Relaxed structures from a DFT study of atomic H adsorbed on Al/Ni-terminated NiAl(110) precovered with 11.0 H per nm²

They can include metastable forms and reference structures, such as a clean host or a free molecule. Learned potentials proposed many of the starting structures, and made any amorphous part.

A slab (Al56H18Ni56), relaxed in rev-vdW-DF2 with the first 56 atoms held:
130
Lattice="14.112 0 0 -4.704 11.6418 0 0 0 22.5" pbc="T T F"
Ni 0 0 6
Ni 7.056 0 6
Al 4.704 0.832 6
Al 11.76 0.832 6
Ni 2.352 1.663 6
Ni 9.408 1.663 6
Al 0 2.495 6
Al 7.056 2.495 6
Ni 4.704 3.326 6
Ni 11.76 3.326 6
Al 2.352 4.158 6
Al 9.408 4.158 6
Ni 0 4.989 6
Ni 7.056 4.989 6
Al -2.352 5.821 6
Al 4.704 5.821 6
Ni 2.352 6.652 6
Ni 9.408 6.652 6
Al 0 7.484 6
Al 7.056 7.484 6
Ni -2.352 8.316 6
Ni 4.704 8.316 6
Al 2.352 9.147 6
Al 9.408 9.147 6
Ni 0 9.979 6
Ni 7.056 9.979 6
Al -2.352 10.81 6
Al 4.704 10.81 6
Ni 3.528 0 8.037
Ni 10.584 0 8.037
Al 1.176 0.832 8.037
Al 8.232 0.832 8.037
Ni 5.88 1.663 8.037
Ni 12.936 1.663 8.037
Al 3.528 2.495 8.037
Al 10.584 2.495 8.037
Ni 1.176 3.326 8.037
Ni 8.232 3.326 8.037
Al -1.176 4.158 8.037
Al 5.88 4.158 8.037
Ni 3.528 4.989 8.037
Ni 10.584 4.989 8.037
Al 1.176 5.821 8.037
Al 8.232 5.821 8.037
Ni -1.176 6.652 8.037
Ni 5.88 6.652 8.037
Al 3.528 7.484 8.037
Al 10.584 7.484 8.037
Ni 1.176 8.316 8.037
Ni 8.232 8.316 8.037
Al -1.176 9.147 8.037
Al 5.88 9.147 8.037
Ni -3.528 9.979 8.037
Ni 3.528 9.979 8.037
Al 1.176 10.81 8.037
Al 8.232 10.81 8.037
Al 4.686 0.854 10.039
Al 11.741 0.855 10.04
Al -0.005 2.514 10.048
Al 7.053 2.517 10.046
Al 2.354 4.164 10.04
Al 9.413 4.161 10.041
Al -2.348 5.822 10.026
Al 4.708 5.821 10.026
Ni 7.027 0.018 10.109
Ni 14.08 0.01 10.107
Ni 2.335 1.666 10.111
Ni 9.388 1.659 10.113
Ni 4.709 3.331 10.108
Ni 11.769 3.333 10.108
Ni 0.012 5.017 10.124
Ni 7.07 5.021 10.118
Ni 2.361 6.652 10.083
Ni 9.415 6.655 10.081
Al 0.015 7.515 10.075
Al 7.07 7.515 10.073
Ni -2.349 8.306 10.066
Ni 4.705 8.303 10.062
Al 2.332 9.159 10.113
Al 9.391 9.155 10.11
Ni -0.038 10.023 10.092
Ni 7.022 10.022 10.094
Al -2.395 10.808 10.072
Al 4.66 10.806 10.074
Ni -1.206 6.627 12.049
Ni 5.851 6.627 12.048
Ni 3.504 0.043 12.087
Ni 10.558 0.044 12.088
Al 1.145 0.873 12.092
Al 8.201 0.873 12.105
Ni 5.874 1.682 12.091
Ni 12.923 1.68 12.099
Al 3.533 2.524 12.111
Al 10.587 2.523 12.112
Ni 1.196 3.361 12.113
Ni 8.247 3.365 12.11
Al -1.172 4.161 12.13
Al 5.886 4.167 12.121
Ni 3.558 4.985 12.054
Ni 10.615 4.992 12.054
Al 1.173 5.838 12.127
Al 8.23 5.841 12.124
Al 3.501 7.512 12.099
Al 10.556 7.516 12.099
Al -1.22 9.186 12.091
Al 5.832 9.178 12.083
Al 1.126 10.844 12.101
Al 8.181 10.84 12.096
Ni 1.139 8.278 12.361
Ni 8.191 8.284 12.362
Ni -3.533 9.995 12.358
Ni 3.527 9.989 12.359
H 11.889 0.634 13.02
H 4.555 1.051 13.015
H 0.149 2.309 13.014
H 7.205 2.309 13.015
H 2.22 4.413 13.01
H 9.277 4.413 13.005
H 4.514 6.079 12.991
H 11.566 6.085 12.992
H -0.39 7.83 13.038
H 6.665 7.83 13.04
H 1.984 9.623 13.135
H 9.03 9.634 13.145
H -2.607 11.273 13.081
H 4.455 11.276 13.087
H 1.882 7.219 13.306
H 8.939 7.226 13.304
H -2.804 8.918 13.28
H 4.259 8.916 13.282

A slab (Al56H18Ni56), relaxed in rev-vdW-DF2 with the first 56 atoms held:
130
Lattice="14.112 0 0 -4.704 11.6418 0 0 0 22.5" pbc="T T F"
Ni 0 0 6
Ni 7.056 0 6
Al 4.704 0.832 6
Al 11.76 0.832 6
Ni 2.352 1.663 6
Ni 9.408 1.663 6
Al 0 2.495 6
Al 7.056 2.495 6
Ni 4.704 3.326 6
Ni 11.76 3.326 6
Al 2.352 4.158 6
Al 9.408 4.158 6
Ni 0 4.989 6
Ni 7.056 4.989 6
Al -2.352 5.821 6
Al 4.704 5.821 6
Ni 2.352 6.652 6
Ni 9.408 6.652 6
Al 0 7.484 6
Al 7.056 7.484 6
Ni -2.352 8.316 6
Ni 4.704 8.316 6
Al 2.352 9.147 6
Al 9.408 9.147 6
Ni 0 9.979 6
Ni 7.056 9.979 6
Al -2.352 10.81 6
Al 4.704 10.81 6
Ni 3.528 0 8.037
Ni 10.584 0 8.037
Al 1.176 0.832 8.037
Al 8.232 0.832 8.037
Ni 5.88 1.663 8.037
Ni 12.936 1.663 8.037
Al 3.528 2.495 8.037
Al 10.584 2.495 8.037
Ni 1.176 3.326 8.037
Ni 8.232 3.326 8.037
Al -1.176 4.158 8.037
Al 5.88 4.158 8.037
Ni 3.528 4.989 8.037
Ni 10.584 4.989 8.037
Al 1.176 5.821 8.037
Al 8.232 5.821 8.037
Ni -1.176 6.652 8.037
Ni 5.88 6.652 8.037
Al 3.528 7.484 8.037
Al 10.584 7.484 8.037
Ni 1.176 8.316 8.037
Ni 8.232 8.316 8.037
Al -1.176 9.147 8.037
Al 5.88 9.147 8.037
Ni -3.528 9.979 8.037
Ni 3.528 9.979 8.037
Al 1.176 10.81 8.037
Al 8.232 10.81 8.037
Al 11.765 0.812 10.041
Al 0.019 2.475 10.029
Al 7.09 2.477 10.03
Al 7.055 7.466 10.04
Al 2.351 9.145 10.036
Al 9.399 9.14 10.018
Al -2.364 10.798 10.032
Al 4.712 10.785 10.038
Al 4.713 0.803 10.12
Ni 2.369 1.671 10.107
Ni 9.449 1.668 10.079
Ni 4.73 3.268 10.135
Ni 11.808 3.307 10.09
Al 2.405 4.155 10.081
Al 9.457 4.171 10.07
Ni 0.042 4.952 10.099
Ni 7.072 4.963 10.095
Al -2.333 5.805 10.114
Al 4.699 5.78 10.088
Ni 2.338 6.667 10.069
Ni 9.415 6.671 10.058
Al -0.017 7.463 10.077
Ni -2.36 8.308 10.076
Ni 4.7 8.267 10.112
Ni 7.049 9.961 10.105
Ni 2.364 11.618 10.103
Ni 9.384 11.626 10.09
Ni -0.008 9.969 10.156
Ni 8.237 8.341 12.049
Ni -3.612 9.96 12.049
Al 1.108 0.81 12.075
Al 8.318 0.797 12.067
Ni 6.107 1.693 12.141
Ni 12.93 1.659 12.091
Al 10.632 2.467 12.092
Ni 1.197 3.297 12.052
Ni 8.302 3.299 12.08
Al -1.132 4.128 12.103
Al 5.927 4.121 12.101
Al 1.214 5.795 12.095
Al 8.274 5.814 12.076
Ni 5.938 6.615 12.125
Al 3.545 7.444 12.116
Al 10.596 7.452 12.096
Ni 1.199 8.381 12.061
Al -1.192 9.117 12.129
Al 5.885 9.108 12.121
Ni 3.534 9.928 12.07
Al 8.207 10.796 12.121
Ni 5.892 11.602 12.104
Al 3.611 2.363 12.17
Al 1.144 10.872 12.168
Ni -1.408 11.544 12.162
Ni 3.536 4.973 12.382
Ni 10.555 4.987 12.357
Ni -1.155 6.689 12.357
H 11.891 0.628 13.018
H 0.158 2.291 12.999
H 2.607 3.657 13.048
H 0.375 7.154 13.029
H 7.275 7.251 12.998
H 2.511 8.921 13.016
H 9.573 8.879 12.997
H -2.276 10.404 13.049
H 4.531 11.003 13.007
H 6.975 2.831 13.063
H 9.653 3.691 13.092
H -2.01 5.35 13.126
H 5.084 5.425 13.094
H 6.032 0.599 13.326
H 3.312 1.005 13.333
H 2.794 6.049 13.296
H 9.821 6.057 13.289
H -1.902 7.738 13.307

A slab (Al56H18Ni56), relaxed in rev-vdW-DF2 with the first 56 atoms held:
130
Lattice="14.112 0 0 -4.704 11.6418 0 0 0 22.5" pbc="T T F"
Ni 0 0 6
Ni 7.056 0 6
Al 4.704 0.832 6
Al 11.76 0.832 6
Ni 2.352 1.663 6
Ni 9.408 1.663 6
Al 0 2.495 6
Al 7.056 2.495 6
Ni 4.704 3.326 6
Ni 11.76 3.326 6
Al 2.352 4.158 6
Al 9.408 4.158 6
Ni 0 4.989 6
Ni 7.056 4.989 6
Al -2.352 5.821 6
Al 4.704 5.821 6
Ni 2.352 6.652 6
Ni 9.408 6.652 6
Al 0 7.484 6
Al 7.056 7.484 6
Ni -2.352 8.316 6
Ni 4.704 8.316 6
Al 2.352 9.147 6
Al 9.408 9.147 6
Ni 0 9.979 6
Ni 7.056 9.979 6
Al -2.352 10.81 6
Al 4.704 10.81 6
Ni 3.528 0 8.037
Ni 10.584 0 8.037
Al 1.176 0.832 8.037
Al 8.232 0.832 8.037
Ni 5.88 1.663 8.037
Ni 12.936 1.663 8.037
Al 3.528 2.495 8.037
Al 10.584 2.495 8.037
Ni 1.176 3.326 8.037
Ni 8.232 3.326 8.037
Al -1.176 4.158 8.037
Al 5.88 4.158 8.037
Ni 3.528 4.989 8.037
Ni 10.584 4.989 8.037
Al 1.176 5.821 8.037
Al 8.232 5.821 8.037
Ni -1.176 6.652 8.037
Ni 5.88 6.652 8.037
Al 3.528 7.484 8.037
Al 10.584 7.484 8.037
Ni 1.176 8.316 8.037
Ni 8.232 8.316 8.037
Al -1.176 9.147 8.037
Al 5.88 9.147 8.037
Ni -3.528 9.979 8.037
Ni 3.528 9.979 8.037
Al 1.176 10.81 8.037
Al 8.232 10.81 8.037
Al 4.702 0.818 10.046
Al 11.761 0.815 10.049
Al 0.016 2.476 10.04
Al 7.072 2.474 10.04
Al 2.348 9.15 10.027
Al 9.401 9.15 10.027
Al -2.359 10.81 10.042
Al 4.697 10.812 10.04
Ni 2.368 1.668 10.114
Ni 9.425 1.672 10.108
Ni 4.732 3.316 10.112
Ni 11.787 3.319 10.11
Al 2.393 4.166 10.075
Al 9.447 4.166 10.073
Ni 7.086 4.949 10.093
Ni 0.032 4.952 10.097
Al -2.336 5.815 10.11
Al 4.716 5.818 10.114
Ni 2.341 6.669 10.059
Ni 9.404 6.669 10.064
Al -0.019 7.459 10.073
Al 7.038 7.456 10.075
Ni -2.365 8.317 10.078
Ni 4.697 8.325 10.078
Ni -0.012 9.96 10.12
Ni 7.04 9.952 10.124
Ni 2.335 11.639 10.108
Ni 9.396 11.64 10.108
Ni 1.206 8.339 12.046
Al 1.17 0.806 12.113
Al 8.227 0.811 12.104
Ni 5.887 1.639 12.101
Ni 12.944 1.649 12.1
Al 3.551 2.453 12.102
Al 10.607 2.455 12.099
Ni 1.197 3.288 12.089
Ni 8.254 3.286 12.087
Al -1.128 4.132 12.097
Al 5.929 4.125 12.097
Al 1.229 5.798 12.089
Al 8.28 5.791 12.084
Al 3.552 7.461 12.093
Al 10.611 7.456 12.098
Ni 8.257 8.344 12.052
Al -1.181 9.13 12.115
Al 5.874 9.127 12.13
Ni -3.563 9.98 12.054
Ni 3.502 9.978 12.051
Al 1.172 10.807 12.127
Al 8.225 10.81 12.129
Ni -1.186 11.605 12.114
Ni 5.86 11.607 12.111
Ni 3.536 4.968 12.36
Ni 10.588 4.977 12.36
Ni -1.134 6.689 12.362
Ni 5.926 6.681 12.36
H 4.548 1.024 13.022
H 11.608 1.017 13.014
H -0.132 2.695 13.02
H 6.93 2.684 13.019
H 0.397 7.144 13.047
H 7.445 7.137 13.043
H 9.599 8.886 12.992
H 2.219 9.337 13.01
H 4.838 10.549 13.009
H -2.221 10.556 13.004
H 2.603 3.694 13.089
H 9.656 3.695 13.086
H -1.976 5.34 13.145
H 5.081 5.334 13.144
H 2.812 6.056 13.275
H 9.859 6.054 13.28
H -1.884 7.746 13.301
H 5.165 7.734 13.298

A slab (Al56H18Ni56), relaxed in rev-vdW-DF2 with the first 56 atoms held:
130
Lattice="14.112 0 0 -4.704 11.6418 0 0 0 22.5" pbc="T T F"
Ni 0 0 6
Ni 7.056 0 6
Al 4.704 0.832 6
Al 11.76 0.832 6
Ni 2.352 1.663 6
Ni 9.408 1.663 6
Al 0 2.495 6
Al 7.056 2.495 6
Ni 4.704 3.326 6
Ni 11.76 3.326 6
Al 2.352 4.158 6
Al 9.408 4.158 6
Ni 0 4.989 6
Ni 7.056 4.989 6
Al -2.352 5.821 6
Al 4.704 5.821 6
Ni 2.352 6.652 6
Ni 9.408 6.652 6
Al 0 7.484 6
Al 7.056 7.484 6
Ni -2.352 8.316 6
Ni 4.704 8.316 6
Al 2.352 9.147 6
Al 9.408 9.147 6
Ni 0 9.979 6
Ni 7.056 9.979 6
Al -2.352 10.81 6
Al 4.704 10.81 6
Ni 3.528 0 8.037
Ni 10.584 0 8.037
Al 1.176 0.832 8.037
Al 8.232 0.832 8.037
Ni 5.88 1.663 8.037
Ni 12.936 1.663 8.037
Al 3.528 2.495 8.037
Al 10.584 2.495 8.037
Ni 1.176 3.326 8.037
Ni 8.232 3.326 8.037
Al -1.176 4.158 8.037
Al 5.88 4.158 8.037
Ni 3.528 4.989 8.037
Ni 10.584 4.989 8.037
Al 1.176 5.821 8.037
Al 8.232 5.821 8.037
Ni -1.176 6.652 8.037
Ni 5.88 6.652 8.037
Al 3.528 7.484 8.037
Al 10.584 7.484 8.037
Ni 1.176 8.316 8.037
Ni 8.232 8.316 8.037
Al -1.176 9.147 8.037
Al 5.88 9.147 8.037
Ni -3.528 9.979 8.037
Ni 3.528 9.979 8.037
Al 1.176 10.81 8.037
Al 8.232 10.81 8.037
Al 4.699 0.848 10.017
Al 11.749 0.824 10.036
Al -0.016 2.492 10.042
Al 7.054 2.5 10.04
Al 2.345 4.151 10.043
Al -2.354 5.824 10.049
Al 4.712 5.798 10.029
Al 7.059 7.467 10.024
Ni 0.009 10.011 10.035
Ni 7.048 0.027 10.067
Ni 14.085 0.01 10.092
Ni 2.334 1.661 10.108
Ni 9.401 1.658 10.123
Ni 4.688 3.332 10.098
Ni 11.741 3.329 10.104
Al 9.41 4.168 10.06
Ni 0.005 4.988 10.11
Ni 7.071 4.978 10.104
Ni 2.369 6.64 10.098
Al 0.039 7.495 10.07
Ni -2.312 8.29 10.12
Ni 4.699 8.27 10.056
Al 2.362 9.152 10.117
Al 9.434 9.158 10.13
Ni 7.057 9.977 10.097
Al -2.366 10.802 10.083
Al 4.682 10.792 10.075
Ni 9.428 6.69 10.172
Ni 3.592 0.065 12.04
Ni 5.843 1.68 12.045
Al 1.176 0.825 12.123
Al 8.23 0.828 12.117
Ni 12.902 1.619 12.054
Al 3.512 2.511 12.116
Al 10.577 2.505 12.126
Ni 1.158 3.291 12.107
Ni 8.216 3.308 12.126
Al -1.188 4.127 12.108
Al 5.872 4.142 12.1
Ni 3.536 4.986 12.087
Ni 10.605 5.024 12.133
Al 1.198 5.789 12.095
Al 8.23 5.786 12.115
Ni -1.158 6.601 12.061
Ni 5.852 6.621 12.074
Al 3.549 7.459 12.092
Ni 8.044 8.226 12.12
Al -1.054 9.146 12.069
Al 5.832 9.114 12.056
Al 1.211 10.813 12.086
Ni 5.926 11.64 12.067
Al 10.581 7.58 12.185
Al 8.332 10.71 12.165
Ni 1.195 8.31 12.37
Ni 3.549 10.038 12.382
Ni -3.236 10.077 12.418
H 11.612 1.022 13.02
H 4.572 1.056 13.018
H 7.182 2.239 13.003
H -0.128 2.604 12.996
H 2.205 4.353 13.005
H 9.252 4.36 13.025
H 4.841 5.613 13.018
H 11.601 6.133 13.023
H 7.19 7.094 13.049
H 0.235 7.023 13.071
H 5.103 10.464 13.075
H -1.78 10.601 13.108
H 2.711 8.682 13.153
H 7.985 9.323 13.29
H 0.448 9.38 13.284
H -4.152 11.036 13.314
H 2.8 11.098 13.314
H -3.39 8.842 13.437

A slab (Al56H19Ni56), relaxed in rev-vdW-DF2 with the first 56 atoms held:
131
Lattice="14.112 0 0 -4.704 11.6418 0 0 0 20" pbc="T T F"
Ni 0 0 6
Ni 7.056 0 6
Al 4.704 0.832 6
Al 11.76 0.832 6
Ni 2.352 1.663 6
Ni 9.408 1.663 6
Al 0 2.495 6
Al 7.056 2.495 6
Ni 4.704 3.326 6
Ni 11.76 3.326 6
Al 2.352 4.158 6
Al 9.408 4.158 6
Ni 0 4.989 6
Ni 7.056 4.989 6
Al -2.352 5.821 6
Al 4.704 5.821 6
Ni 2.352 6.652 6
Ni 9.408 6.652 6
Al 0 7.484 6
Al 7.056 7.484 6
Ni -2.352 8.316 6
Ni 4.704 8.316 6
Al 2.352 9.147 6
Al 9.408 9.147 6
Ni 0 9.979 6
Ni 7.056 9.979 6
Al -2.352 10.81 6
Al 4.704 10.81 6
Ni 3.528 0 8.037
Ni 10.584 0 8.037
Al 1.176 0.832 8.037
Al 8.232 0.832 8.037
Ni 5.88 1.663 8.037
Ni 12.936 1.663 8.037
Al 3.528 2.495 8.037
Al 10.584 2.495 8.037
Ni 1.176 3.326 8.037
Ni 8.232 3.326 8.037
Al -1.176 4.158 8.037
Al 5.88 4.158 8.037
Ni 3.528 4.989 8.037
Ni 10.584 4.989 8.037
Al 1.176 5.821 8.037
Al 8.232 5.821 8.037
Ni -1.176 6.652 8.037
Ni 5.88 6.652 8.037
Al 3.528 7.484 8.037
Al 10.584 7.484 8.037
Ni 1.176 8.316 8.037
Ni 8.232 8.316 8.037
Al -1.176 9.147 8.037
Al 5.88 9.147 8.037
Ni -3.528 9.979 8.037
Ni 3.528 9.979 8.037
Al 1.176 10.81 8.037
Al 8.232 10.81 8.037
Al 4.711 0.856 10.023
Al -0.004 2.479 10.028
Al 7.032 2.492 10.025
Al 2.331 4.169 10.041
Al 9.392 4.155 10.037
Al 4.693 5.836 10.043
Al 7.045 7.475 10.037
Al 2.355 9.14 10.015
Ni 0.015 9.982 10.022
Al -2.315 10.833 10.015
Ni 7.075 0.019 10.077
Al 11.769 0.801 10.087
Ni 2.358 1.688 10.077
Ni 9.366 1.67 10.068
Ni 11.767 3.315 10.093
Ni 4.681 3.35 10.086
Ni -0.036 4.957 10.097
Ni 7.037 4.986 10.08
Al 11.752 5.831 10.149
Ni 2.35 6.651 10.08
Al -0.012 7.462 10.056
Ni -2.353 8.318 10.097
Ni 4.717 8.35 10.144
Al 9.422 9.125 10.109
Ni 7.071 9.962 10.123
Al 4.727 10.82 10.127
Ni -4.67 11.592 10.133
Ni 9.444 6.669 10.232
Al -1.092 9.208 12.045
Al 1.137 10.835 12.036
Ni 3.603 0.07 12.092
Al 1.243 0.857 12.112
Ni 5.874 1.69 12.071
Ni 13.039 1.654 12.065
Al 10.578 2.419 12.066
Al 3.522 2.534 12.109
Ni 1.142 3.289 12.055
Ni 8.132 3.264 12.05
Al 5.832 4.158 12.102
Ni 3.504 5.02 12.102
Al 1.176 5.817 12.086
Al 8.173 5.776 12.117
Ni 5.817 6.666 12.116
Al 3.507 7.483 12.116
Ni 8.041 8.206 12.117
Ni 1.178 8.333 12.062
Ni 3.3 9.921 12.113
Ni -3.285 10.077 12.092
Al 8.326 0.73 12.157
Al -1.248 4.233 12.169
Ni 10.412 4.766 12.163
Al 10.621 7.572 12.226
Al 5.801 9.231 12.187
Al 8.38 10.678 12.177
Ni -1.018 6.773 12.332
Ni 10.878 0.083 12.384
H 4.931 0.608 13.029
H 7.273 2.135 12.999
H -0.223 2.807 13.006
H 2.159 4.37 12.976
H 4.825 5.612 13.03
H -2.41 11.177 13.045
H 12.335 0.527 13.124
H 9.037 4.349 13.057
H 7.157 7.124 13.073
H -0.092 7.998 13.107
H 2.46 8.794 13.061
H 9.977 1.052 13.288
H 11.417 4.244 13.305
H -0.418 5.644 13.282
H -2.262 6.932 13.329
H -3.412 9.05 13.287
H 8.155 9.286 13.289
H 3.274 11.008 13.296
H 5.936 10.507 13.402

A slab (Al56H19Ni56), relaxed in rev-vdW-DF2 with the first 56 atoms held:
131
Lattice="14.112 0 0 -4.704 11.6418 0 0 0 20" pbc="T T F"
Ni 0 0 6
Ni 7.056 0 6
Al 4.704 0.832 6
Al 11.76 0.832 6
Ni 2.352 1.663 6
Ni 9.408 1.663 6
Al 0 2.495 6
Al 7.056 2.495 6
Ni 4.704 3.326 6
Ni 11.76 3.326 6
Al 2.352 4.158 6
Al 9.408 4.158 6
Ni 0 4.989 6
Ni 7.056 4.989 6
Al -2.352 5.821 6
Al 4.704 5.821 6
Ni 2.352 6.652 6
Ni 9.408 6.652 6
Al 0 7.484 6
Al 7.056 7.484 6
Ni -2.352 8.316 6
Ni 4.704 8.316 6
Al 2.352 9.147 6
Al 9.408 9.147 6
Ni 0 9.979 6
Ni 7.056 9.979 6
Al -2.352 10.81 6
Al 4.704 10.81 6
Ni 3.528 0 8.037
Ni 10.584 0 8.037
Al 1.176 0.832 8.037
Al 8.232 0.832 8.037
Ni 5.88 1.663 8.037
Ni 12.936 1.663 8.037
Al 3.528 2.495 8.037
Al 10.584 2.495 8.037
Ni 1.176 3.326 8.037
Ni 8.232 3.326 8.037
Al -1.176 4.158 8.037
Al 5.88 4.158 8.037
Ni 3.528 4.989 8.037
Ni 10.584 4.989 8.037
Al 1.176 5.821 8.037
Al 8.232 5.821 8.037
Ni -1.176 6.652 8.037
Ni 5.88 6.652 8.037
Al 3.528 7.484 8.037
Al 10.584 7.484 8.037
Ni 1.176 8.316 8.037
Ni 8.232 8.316 8.037
Al -1.176 9.147 8.037
Al 5.88 9.147 8.037
Ni -3.528 9.979 8.037
Ni 3.528 9.979 8.037
Al 1.176 10.81 8.037
Al 8.232 10.81 8.037
Al 2.349 4.135 10.045
Al 4.689 5.81 10.016
Al 11.756 5.825 10.035
Al 0.002 7.46 10.034
Al 7.041 7.468 10.02
Al 2.364 9.127 10.04
Al 4.737 10.789 10.032
Al 4.759 0.838 10.067
Al 11.805 0.836 10.077
Ni 2.375 1.623 10.094
Ni 9.448 1.626 10.094
Al -0.003 2.463 10.085
Al 7.074 2.479 10.114
Ni 4.707 3.339 10.059
Ni 11.744 3.345 10.073
Al 9.389 4.142 10.075
Ni -0.004 4.949 10.112
Ni 7.046 4.979 10.072
Ni 2.334 6.633 10.111
Ni -2.346 8.295 10.118
Ni 4.679 8.296 10.088
Al 9.426 9.135 10.127
Ni 0.039 9.973 10.069
Ni 7.091 9.989 10.115
Al -2.34 10.782 10.075
Ni 2.418 11.624 10.079
Ni 9.409 11.621 10.096
Ni 9.401 6.659 10.164
Ni 3.53 5.013 12.05
Ni 5.792 6.632 12.038
Al 1.237 0.796 12.1
Al 8.287 0.8 12.104
Al 3.569 2.482 12.085
Al 10.607 2.477 12.092
Ni 1.224 3.287 12.129
Al -1.166 4.141 12.115
Al 5.888 4.126 12.093
Ni 10.599 5.062 12.058
Al 1.179 5.781 12.124
Al 8.212 5.784 12.126
Ni -1.168 6.614 12.064
Al 3.5 7.469 12.12
Ni 7.993 8.199 12.131
Ni 1.186 8.279 12.098
Al -1.085 9.115 12.059
Al 5.815 9.121 12.07
Ni 3.535 9.974 12.092
Al 1.249 10.785 12.069
Ni -1.078 11.627 12.088
Ni 5.923 11.613 12.058
Al 10.547 7.557 12.179
Al 8.347 10.658 12.185
Ni 12.923 1.687 12.315
Ni 5.86 1.664 12.354
Ni 8.245 3.359 12.362
Ni -3.268 10.066 12.395
H 12.056 0.336 13.026
H 9.775 3.833 13.03
H 2.56 3.931 12.999
H -2.219 5.631 13.013
H 4.867 5.553 12.992
H 7.119 7.069 13.033
H -0.175 7.701 13.011
H 2.482 8.95 13.013
H 4.886 10.597 13.002
H 4.984 0.375 13.087
H 7.401 2.016 13.13
H 0.348 2.095 13.068
H -1.818 10.548 13.135
H 5.122 2.732 13.287
H 12.189 2.729 13.274
H 7.498 4.413 13.307
H 7.972 9.27 13.316
H -4.181 10.982 13.311
H -3.393 8.825 13.417

A slab (Al56H19Ni56), relaxed in rev-vdW-DF2 with the first 56 atoms held:
131
Lattice="14.112 0 0 -4.704 11.6418 0 0 0 20" pbc="T T F"
Ni 0 0 6
Ni 7.056 0 6
Al 4.704 0.832 6
Al 11.76 0.832 6
Ni 2.352 1.663 6
Ni 9.408 1.663 6
Al 0 2.495 6
Al 7.056 2.495 6
Ni 4.704 3.326 6
Ni 11.76 3.326 6
Al 2.352 4.158 6
Al 9.408 4.158 6
Ni 0 4.989 6
Ni 7.056 4.989 6
Al -2.352 5.821 6
Al 4.704 5.821 6
Ni 2.352 6.652 6
Ni 9.408 6.652 6
Al 0 7.484 6
Al 7.056 7.484 6
Ni -2.352 8.316 6
Ni 4.704 8.316 6
Al 2.352 9.147 6
Al 9.408 9.147 6
Ni 0 9.979 6
Ni 7.056 9.979 6
Al -2.352 10.81 6
Al 4.704 10.81 6
Ni 3.528 0 8.037
Ni 10.584 0 8.037
Al 1.176 0.832 8.037
Al 8.232 0.832 8.037
Ni 5.88 1.663 8.037
Ni 12.936 1.663 8.037
Al 3.528 2.495 8.037
Al 10.584 2.495 8.037
Ni 1.176 3.326 8.037
Ni 8.232 3.326 8.037
Al -1.176 4.158 8.037
Al 5.88 4.158 8.037
Ni 3.528 4.989 8.037
Ni 10.584 4.989 8.037
Al 1.176 5.821 8.037
Al 8.232 5.821 8.037
Ni -1.176 6.652 8.037
Ni 5.88 6.652 8.037
Al 3.528 7.484 8.037
Al 10.584 7.484 8.037
Ni 1.176 8.316 8.037
Ni 8.232 8.316 8.037
Al -1.176 9.147 8.037
Al 5.88 9.147 8.037
Ni -3.528 9.979 8.037
Ni 3.528 9.979 8.037
Al 1.176 10.81 8.037
Al 8.232 10.81 8.037
Al 11.765 0.813 10.039
Al 7.086 2.481 10.029
Al 7.051 7.468 10.039
Al 2.347 9.142 10.039
Al 9.386 9.148 10.015
Al -2.37 10.806 10.024
Al 4.704 10.791 10.041
Ni 14.092 0.004 10.081
Al 4.708 0.817 10.112
Ni 2.365 1.674 10.118
Ni 9.452 1.68 10.077
Al 0.03 2.502 10.059
Ni 4.716 3.276 10.144
Ni 11.809 3.308 10.085
Al 2.377 4.149 10.113
Al 9.458 4.176 10.069
Ni 0.016 4.998 10.073
Ni 7.08 4.963 10.088
Al -2.342 5.817 10.103
Al 4.698 5.785 10.087
Ni 2.329 6.658 10.072
Ni 9.413 6.671 10.058
Al -0.021 7.484 10.072
Ni -2.369 8.317 10.073
Ni 4.699 8.28 10.114
Ni 7.031 9.962 10.104
Ni 2.35 11.618 10.105
Ni -0.008 9.993 10.156
Ni 8.222 8.337 12.046
Ni -3.621 9.967 12.035
Al 1.106 0.805 12.071
Al 8.317 0.8 12.051
Ni 12.917 1.642 12.09
Ni 6.113 1.691 12.144
Al 10.631 2.473 12.087
Ni 8.31 3.298 12.083
Al -1.153 4.147 12.079
Al 5.948 4.121 12.096
Al 1.222 5.815 12.098
Al 8.28 5.811 12.077
Ni 5.955 6.623 12.122
Al 3.552 7.448 12.117
Al 10.576 7.465 12.09
Ni 1.194 8.374 12.067
Al -1.204 9.142 12.112
Al 5.873 9.119 12.138
Ni 3.518 9.923 12.082
Al 8.199 10.792 12.111
Ni -1.406 11.556 12.148
Ni 5.894 11.609 12.109
Al 3.621 2.361 12.172
Al 1.131 10.884 12.174
Ni 1.141 3.344 12.27
Ni 3.582 4.974 12.342
Ni -1.185 6.738 12.299
Ni 10.566 4.99 12.368
H 11.61 1.039 13.029
H 0.359 7.154 13.026
H 7.285 7.241 13.006
H 9.554 8.897 12.989
H 2.165 9.439 13.025
H -2.291 10.424 13.036
H 4.54 10.994 12.997
H 0.218 2.085 13.058
H 6.984 2.831 13.067
H 2.706 3.636 13.085
H 9.666 3.682 13.102
H -2.006 5.379 13.106
H 5.109 5.432 13.087
H 0.463 4.4 13.245
H 6.045 0.6 13.335
H 3.312 0.999 13.329
H 2.838 6.037 13.278
H 9.816 6.058 13.295
H -1.917 7.759 13.285
